Simulation summary

Within r2SCAN+rVV10, α-PbO2-type TiO2 with 1 La for Ti and 1 P for Ti in 16 formula units (lowest arrangement found, stress-free, space group P1) (remark: not checked against measurements; the α-PbO2-type cell is partly reconstructed; the α-PbO2-type cell's phonons weren't tested) is found to have a mean bond distance around La of 2.379 Å, an effective CN of La atoms of 6.6, a mean bond distance around Ti of 1.932 Å, an effective CN of Ti atoms of 5.2, a mean bond distance around P of 1.552 Å and an effective CN of P atoms of 4.